Simulation summary

Formula  Space group  System  Method  Result  measured
B8N2AsP3Sb2  C2  -  PBEsol  average electron effective mass 0.29 mₑ  -
intermetallic Sc2IrCoGa4  Amm2  -  SCAN+rVV10  average DOS within approximately ±0.2 eV of the Fermi level 0.625 states/eV per atom  -
body-centered cubic Ar  -  under 6 GPa pressure  LDA  theoretical energy gap 8.73 eV  Ar (solid, Fm-3m) at ambient pressure: band gap = 14.16 eV (4.2 K, exciton absorption series limit)
cubic LaAlO3  Pm-3m  (001) biaxial strain, ε∥ = +2%, ε⊥ = 0  r²SCAN  average nearest-neighbor distance ⟨dNN⟩ 2.069 Å; minimum first-shell distance around O 1.892 Å; distance from oxygen to the furthest atom in its first coordination sphere 1.930 Å  -
C12H20CoN2O12  C2/m  under 2 GPa pressure  optB88-vdW  largest atomic spin magnetic moment 2.650 Bohr magnetons  -
Cd5ZnSSe5  P3m1  -3% (0001) biaxial strain  PBEsol  hole effective mass (harmonic mean over directions) 0.158 mₑ; half-trace of the in-plane stress tensor (compression negative) -2.676 GPa  -
Sn2Si5C6Ge  R3m  at 2.5 GPa  r²SCAN  relative volume variation -1.546 %  -
Cd6ZnS2Se5  R3m  -1.2% (0001) biaxial strain  PET-OMat-S (machine-learned potential)  strain energy per atom 2.142 meV atom⁻¹; half-trace of the in-plane stress tensor (compression negative) -1.046 GPa  -